Computed values

| Formula | Symmetry | Case | Functional | Nearest-neighbor distance averaged over all atoms [Å] | Height difference between the highest and lowest nuclei in the film [Å] | Minimum nearest-neighbour distance [Å] |
|---|---|---|---|---|---|---|
| Al3AsPSb(010) slab | Cm, no. 8 | 6.1 Å film | DFT (PBEsol) | 2.423 | 4.815 | 2.326 |
| L10 NiFe | P4/mmm | (101) surface, 12.3 Å film | DFT (PBE) | 2.487 | 10.24 | 2.476 |